DFT results

According to PBEsol, an As$_{O}$ center (site 3 of 5) in monoclinic gadolinium(III) oxide (1 in every 18 substituted) (remark: doubtful: the cells may differ in a second way, such as a distortion that only some of them made, so their differences needn't come from the stated change) has a mean dopant–neighbour distance over the 4 closest atoms of 2.757 Å. According to r2SCAN, Br substituting for C (site 1 of 7) in 21R-SiC in R3m (14.3% Br) has a mean dopant–neighbour distance over the 4 closest atoms of 2.872 Å and a relative change in volume per atom of 19.08 %. At the r2SCAN level, a Rh$_{Cu}$ center in copper(I) tetracyanoborate in P$\bar{4}$3m (1 in every 4 substituted) shows a mean dopant–neighbour distance over the 4 closest atoms of 1.952 Å and a relative change in volume per atom of -3.028 %. At the HSE06 level, a Bi$_{Si}$ center in β-cristobalite silicon(IV) oxide in I$\bar{4}$2d (25% Bi-doped) shows a mean dopant–neighbour distance over the 4 closest atoms of 2.097 Å and a relative change in volume per atom of 9.110 %. According to r2SCAN, an As$_{Se}$ center in Sc$_{2}$SSe$_{2}$ in Immm (4.17% As-doped) (remark: doubtful: the k-mesh, or the interpolation on it, may be too coarse) has a mean dopant–neighbour distance over the 4 closest atoms of 2.682 Å. At the r2SCAN+rVV10 level, Cl substituting for S in Fe2SSe in P4mm (1 in 8) (remark: doubtful: the cells may be in different spin or electronic states, so their differences needn't come from the stated change) shows a mean dopant–neighbour distance over the 4 closest atoms of 2.158 Å. At the r2SCAN level, a Pt$_{Cu}$ center in stannite Cu$_{2}$HgGeS$_{4}$ (10% Pt-doped) (remark: doubtful: the cells may differ in a second way, such as a distortion that only some of them made, so their differences needn't come from the stated change) shows a mean dopant–neighbour distance over the 4 closest atoms of 2.471 Å. At the r2SCAN level, a H$_{O}$ center (4-fold site) in orthorhombic dicadmium stannate (1 in every 16 substituted) (remark: doubtful: the result may have an error that comes from the set-up or the analysis) shows a mean dopant–neighbour distance over the 4 closest atoms of 2.326 Å. At the PBEsol level, a Cu$_{Si}$ center in SiC$_{2}$N$_{4}$ in Pn$\bar{3}$m (1 in every 4 substituted) shows a mean dopant–neighbour distance over the 4 closest atoms of 1.888 Å and a relative change in volume per atom of 0.003 %. According to PBEsol, Mo substituting for Ge (site 5 of 6) in GeS2 in Pc (1 in 12) (remark: doubtful: a label or description may not fit the structure that was computed) has a mean dopant–neighbour distance over the 4 closest atoms of 2.323 Å. According to r2SCAN, a Bi$_{Te}$ center in chalcopyrite copper indium ditelluride (1 in every 16 substituted) has a mean dopant–neighbour distance over the 4 closest atoms of 2.757 Å and a relative change in volume per atom of 0.345 %. According to r2SCAN, a N$_{C}$ center (site 7 of 8) in TaSi$_{7}$C$_{8}$ in R3m (12.5% N-doped) (remark: doubtful: the result may have an error that comes from the set-up or the analysis) has a mean dopant–neighbour distance over the 4 closest atoms of 2.112 Å. According to r2SCAN, a N$_{O}$ center in AcOH in R$\bar{3}$m (1 in every 8 substituted) (remark: doubtful: the run may have ended in a false, metastable or unconverged electronic or spin state) has a mean dopant–neighbour distance over the 4 closest atoms of 2.535 Å. At the r2SCAN level, a Li$_{Ge}$ center (site 1 of 2) in 4H-germanium (1 in every 32 substituted) (remark: doubtful: the k-mesh, or the interpolation on it, may be too coarse) shows a mean dopant–neighbour distance over the 4 closest atoms of 2.429 Å and a relative change in volume per atom of 0.119 %. According to r2SCAN, an As$_{Cu}$ center in copper zinc silicon selenide in Pmn2$_{1}$ (1 in every 8 substituted) (remark: doubtful: the cells may differ in a second way, such as a distortion that only some of them made, so their differences needn't come from the stated change) has a mean dopant–neighbour distance over the 4 closest atoms of 2.558 Å. At the r2SCAN level, Bi substituting for Ag in chalcopyrite AgGaS2 in I-42d (12.5% Bi) (remark: doubtful: the result may have an error that comes from the set-up or the analysis) shows a mean dopant–neighbour distance over the 4 closest atoms of 2.783 Å. At the r2SCAN+rVV10 level, Pd substituting for Ge in orthorhombic CuGeO3 in Pmma (25% Pd) (remark: not the ground state; doubtful: the cells may differ in a second way, such as a distortion that only some of them made, so their differences needn't come from the stated change) shows a mean dopant–neighbour distance over the 4 closest atoms of 1.987 Å. According to r2SCAN, a Sn$_{P}$ center in BaNbP$_{2}$O$_{8}$ in P$\bar{3}$m1 (1 in every 6 substituted) has a mean dopant–neighbour distance over the 4 closest atoms of 2.199 Å and a relative change in volume per atom of 5.352 %. At the rVV10 level, a C$_{S}$ center (4-fold site) in Bi$_{2}$OS$_{2}$ in P4/nmm (12.5% C-doped) (remark: doubtful: the k-mesh, or the interpolation on it, may be too coarse) shows a mean dopant–neighbour distance over the 4 closest atoms of 2.824 Å. At the r2SCAN level, a Br$_{Cl}$ center (site 2 of 3) in silver monochloride in R3m (1 in every 12 substituted) shows a mean dopant–neighbour distance over the 4 closest atoms of 2.697 Å. According to r2SCAN, a Ga$_{Cd}$ center in ordered Mg$_{0.25}$Cd$_{0.75}$Te in P$\bar{4}$3m (1 in every 12 substituted) (remark: doubtful: the k-mesh, or the interpolation on it, may be too coarse) has a mean dopant–neighbour distance over the 4 closest atoms of 2.796 Å. At the r2SCAN level, a Mo$_{Cu}$ center in chalcopyrite CuBS$_{2}$ (1 in every 10 substituted) (remark: doubtful: the run may have ended in a false, metastable or unconverged electronic or spin state) shows a mean dopant–neighbour distance over the 4 closest atoms of 2.307 Å. According to PBEsol, a Br$_{O}$ center (4-fold site) in T′-lanthanum copper oxide (12.5% Br-doped) has a mean dopant–neighbour distance over the 4 closest atoms of 2.998 Å and a relative change in volume per atom of 19.98 %. At the r2SCAN level, a Cl$_{O}$ center (4-fold site) in CaBi$_{2}$SnO$_{6}$ in R3 (1 in every 18 substituted) shows a mean dopant–neighbour distance over the 4 closest atoms of 2.892 Å and a relative change in volume per atom of 6.919 %.